First-principles data

ab initio molecular dynamics (r2SCAN, at a learned potential's melting point) gives MgAu2In2 (space group P-3m1) (temperature: melting, phases: both) a solid-phase volume V_s at the calculated T_m (AIMD) of 22.03 Å^3/atom.

ab initio molecular dynamics (r2SCAN, at a learned potential's melting point) predicts that MgZr3Zn4 intermetallic (space group I4/mmm) has a solid-phase volume V_s at the calculated T_m (AIMD) of 18.75 Å^3/atom.

ab initio molecular dynamics (r2SCAN, at a learned potential's melting point) predicts that Heusler InMgNi2 has a solid-phase volume V_s at the calculated T_m (AIMD) of 15.11 Å^3/atom.

ab initio molecular dynamics (r2SCAN, at a learned potential's melting point) predicts that Y2Ru intermetallic (space group Pnma) (temperature: melting, phases: both) has a solid-phase volume V_s at the calculated T_m (AIMD) of 25.04 Å^3/atom.